A sulfur substitutional on selenium (S_Se) (site 2 of 4) in SnZrHf2Se8 in No. 10 (1/16 substitution) was studied in rVV10, where its cell length a equals 6.684 Å, its lattice constant b equals 3.818 Å, its unit-cell parameter c equals 12.32 Å, its average distance from the dopant site to its 3 nearest neighbors equals 2.653 Å and its per-atom volume change ΔV/V0 equals -0.463 %.
The neutral oxygen vacancy (V_O) (1-fold site) in Cu2RuO5 in No. 12 (32 atoms per supercell) was studied in HSE06, where its density of states within about 0.4 eV of the Fermi energy equals 0.273 states/eV per atom.
Ba4Au3 in C2/m was studied in MS-PBEl, where its density of states within about 0.4 eV of the Fermi energy equals 0.704 states/eV per atom.
an In2Y3La(110) slab in No. 26 (9.3 Å slab) was studied in PBEsol, where its density of states within about 0.2 eV of the Fermi energy equals 1.051 states/eV per atom.
Within TM, TaS2 in R-3m is found to have a density of states within about 0.4 eV of the Fermi energy of 0.469 states/eV per atom.
Within PBEsol, Mg4ZnIn5 in P4/mmm is found to have a V/N of 21.9 Å3/atom.
Within r²SCAN, the neutral selenium vacancy (V_Se) (next to 3 Cd and 1 Hg) in HgCd4S2Se3 in No. 8 (30-atom host supercell, chemical potentials taken from the elemental phases) is found to have an E_f of 2.08 eV.
Within r²SCAN, Co4BC in No. 43 (remark: doubtful: the cell and its end members may not have kept one structure) is found to have an energy of mixing ΔE_mix (reference states: Co2C and Co2B, both in space group Pnnm) of 54.22 meV per atom.
Ni2PdFeMn2 in No. 99 was studied in SevenNet-0 (machine-learned potential) (remark: doubtful: it relaxed to a cell whose proportions differ from the given one's by over 8%), where its elastic constant C44 equals 79.80 GPa, its Poisson's ratio from the Hill-averaged bulk and shear moduli equals 0.319, its speed of sound (longitudinal, polycrystalline) equals 5.170 km/s, its transverse acoustic velocity vT in polycrystalline form equals 2.664 km/s and its Debye temperature ΘD from the average sound velocity equals 380.3 K.
a Ga4CuY5(101) slab in No. 123 (3.4 Å slab) was studied in r2SCAN+SOC (remark: doubtful: it includes the strain energy of another functional's geometry), where its surface formation energy equals 1.34 J m-2.
Within HSE06, a Sr2BaO3(100) slab in No. 71 (3.7 Å slab) is found to have a computed bandgap energy of 2.85 eV.
Within LDA, a neutral In vacancy in Y6In2NO in Fm-3m (40-atom cell) is found to have a density of states within about 0.4 eV of the Fermi energy of 0.617 states/eV per atom.
Within PBEsol, a palladium substitutional on platinum (Pd_Pt) (12-fold site) in Sn2Pt5 in No. 123 (1/20 substitution) is found to have a density of states within about 0.4 eV of the Fermi energy of 0.277 states/eV per atom.
Within PBEsol, InRu4ScHf2 in No. 10 is found to have a V/N of 16.2 Å3/atom.
Within HSE06, a copper sulfate(101) slab in No. 112 (3.9 Å slab) is found to have a VBM depth below vacuum of 8.82 eV.
Within r2SCAN-L, a tin substitutional on indium (Sn_In) (4-fold site) in In7Pd3 in No. 229 (1/28 substitution) is found to have a density of states within about 0.4 eV of the Fermi energy of 0.236 states/eV per atom.
Within PET-OMat-S (machine-learned potential), HgMnK2Cl6 in No. 2 (remark: not the ground state) is found to have a bulk modulus K of 16 GPa.
Within LDA, TiHf2Se6 in No. 162 is found to have a density of states within about 0.2 eV of the Fermi energy of 0.164 states/eV per atom.
Within optPBE-vdW, the neutral indium vacancy (V_In) in InNi2PdSb in No. 156 (30 atoms per supercell) is found to have a density of states within about 0.4 eV of the Fermi energy of 0.596 states/eV per atom.
A palladium substitutional on copper (Pd_Cu) in AlCu2IrSc4 in No. 166 (1/8 substitution) was studied in r²SCAN, where its density of states within about 0.4 eV of the Fermi energy equals 0.562 states/eV per atom.
Within r2SCAN+rVV10, an Al6Cu2AgNi(11-20) slab in No. 156 (8.3 Å slab) is found to have a surface formation energy of 1.35 J m-2.
Within HSE06, the (100) surface of Hf2PdCu2 in P4/mbm (3.4 Å film) is found to have a computed bandgap energy of 0.00 eV.
Within rMS-RPBEl, a SnCu2Sc2(110) slab in No. 65 (11.9 Å slab) (remark: doubtful: it includes the strain energy of another functional's geometry) is found to have a surface formation energy of 1.48 J m-2.
Within optB86b-vdW, Sn3Si5C6Ge2 in No. 1 is found to have a density of states within about 0.4 eV of the Fermi energy of 0.152 states/eV per atom.